Calculated properties

At the HSE06 hybrid DFT level, the (0 1 0) face of Au₈Ag₃Al₂ [Cmmm] (22.4 Å thick) (remark: doubtful: it includes the strain energy of another functional's geometry) shows a surface energy σ of 1.1 J m⁻².
At the DFT (PBEsol) level, the (112̄0) face of SrGe₂ [R3̄m] (6.2 Å thick) shows a surface energy σ of 0.7 J m⁻².
At the HSE06 hybrid DFT level, the (10-10) surface of LaScNiP2 [P63mc] (10.4 Å film) (remark: doubtful: it includes the strain energy of another functional's geometry) shows a surface energy σ of 1.9 J m⁻².
According to DFT (PBEsol), the (101̄1) face of Nb₂W₅ [R3̄m] (7.6 Å thick) has a surface energy σ of 3.7 J m⁻².
According to DFT-LDA, the (101̄0) face of MgZn₂O₃ [P3̄m1] (7.8 Å thick) (remark: doubtful: it includes the strain energy of another functional's geometry) has a surface energy σ of 2.9 J m⁻².
According to DFT-LDA, the (1 1 1) face of Cu3Au-type TiIr₃ (8.9 Å thick) (remark: doubtful: it includes the strain energy of another functional's geometry) has a surface energy σ of 3.0 J m⁻².
At the r2SCAN meta-GGA level, the (001) surface of AgInBi [Immm] (17.6 Å film) shows a surface energy σ of 0.6 J m⁻².
At the SevenNet-l3i5 (machine-learned potential) level, the (0 1 0) face of ordered K₀.₆Na₀.₄I [Immm] (10.3 Å thick) shows a surface energy σ of 0.1 J m⁻².
At the HSE06 hybrid DFT level, the (1 0 0) face of In₂TeMoO₈ [Cmmm] (10.1 Å thick) (remark: doubtful: it includes the strain energy of another functional's geometry) shows a surface energy σ of 1.5 J m⁻².
At the r2SCAN meta-GGA level, the (112̄0) face of ordered Sn₀.₅Ge₀.₅Se₀.₅Te₀.₅ [R3m] (4.2 Å thick) shows a surface energy σ of 0.2 J m⁻².
At the rev-vdW-DF2 level, the (100) surface of TiAg4 [I4/m] (16.1 Å film) (remark: doubtful: it includes the strain energy of another functional's geometry) shows a surface energy σ of 1.7 J m⁻².
According to r2SCAN meta-GGA, the (0001) face of TaZn₃ [P6₃/mmc] (20.0 Å thick) has a surface energy σ of 1.9 J m⁻².
At the r2SCAN meta-GGA level, the (1 0 1) face of YTi₂S₄I [P4/mmm] (8.3 Å thick) (remark: doubtful: the cells may differ in a second way, such as a distortion that only some of them made, so their differences needn't come from the stated change) shows a surface energy σ of 0.1 J m⁻².
At the DFT (PBEsol) level, the (0 1 0) face of La₂InGe [Amm2] (13.9 Å thick) shows a surface energy σ of 1.1 J m⁻².
At the PET-OMat-S (machine-learned potential) level, the (1 0 0) face of Ti₄CoCu₃ [I4mm] (8.6 Å thick) shows a surface energy σ of 1.7 J m⁻².
According to BEEF-vdW, the (0 1 0) face of NbRu₄CuAl₄ [Amm2] (8.4 Å thick) (remark: doubtful: it includes the strain energy of another functional's geometry) has a surface energy σ of 2.1 J m⁻².
At the SOGGA level, the (101̄0) face of YbZnSn [P6₃mc] (4.0 Å thick) (remark: doubtful: it includes the strain energy of another functional's geometry) shows a surface energy σ of 1.2 J m⁻².
According to MACE-MPA-0 (machine-learned potential), the (101̄0) face of LiRhS₂ [P3̄m1] (9.3 Å thick) has a surface energy σ of 0.8 J m⁻².
According to r2SCAN meta-GGA, the (1 0 0) face of CsKS [P4/nmm] (7.6 Å thick) has a surface energy σ of 0.3 J m⁻².
According to r2SCAN meta-GGA, the (010) surface of Ba3Al2Ge4 [C2/m] (4.3 Å film) (remark: doubtful: it includes the strain energy of another functional's geometry) has a surface energy σ of 0.8 J m⁻².
At the MACE-MPA-0 (machine-learned potential) level, the (100) surface of V5W2Cr [I4/mmm] (4.2 Å film) shows a surface energy σ of 2.5 J m⁻².
At the MACE-MPA-0 (machine-learned potential) level, the (0 0 1) face of CrPd₄ [I4/m] (5.8 Å thick) (remark: not the ground state) shows a surface energy σ of 1.5 J m⁻².
According to MS2, the (100) surface of Al5P2AsSb2 [Imm2] (8.2 Å film) (remark: doubtful: it includes the strain energy of another functional's geometry) has a surface energy σ of 0.8 J m⁻².
According to HSE06 hybrid DFT, the (001) surface of Ba3Si2As4 [C2/c] (6.5 Å film) has a surface energy σ of 0.4 J m⁻².
At the HISS+SOC level, the (112̄0) face of TlCdAsBr₆ [P312] (6.9 Å thick) (remark: doubtful: it includes the strain energy of another functional's geometry) shows a surface energy σ of 0.0 J m⁻².
At the MACE-MPA-0 (machine-learned potential) level, the (1 0 0) face of Y₅NiSe₄ [I4/m] (8.9 Å thick) shows a surface energy σ of 0.8 J m⁻².
At the r2SCAN+rVV10 level, the (101̄0) face of Mg₂RhSi [P6₃/mmc] (10.8 Å thick) shows a surface energy σ of 1.9 J m⁻².
At the DFT (PBEsol) level, the (0 1 0) face of Sr₂ZnGeN [P2₁/m] (5.6 Å thick) shows a surface energy σ of 0.9 J m⁻².
At the PBEsol+SOC level, the (100) surface of TaCo2Al5 [I4/mmm] (3.9 Å film) (remark: doubtful: it includes the strain energy of another functional's geometry) shows a surface energy σ of 2.3 J m⁻².
According to SevenNet-0 (machine-learned potential), the (112̄0) face of HNiOCl [P6₃mc] (5.0 Å thick) has a surface energy σ of 0.5 J m⁻².
At the WC level, the (1 1 0) face of TiSnS₄ [Imma] (7.5 Å thick) (remark: doubtful: it includes the strain energy of another functional's geometry) shows a surface energy σ of 0.3 J m⁻².
At the MACE-MPA-0 (machine-learned potential) level, the (0001) surface of MgZrO3 [R-3] (9.4 Å film) shows a surface energy σ of 1.2 J m⁻².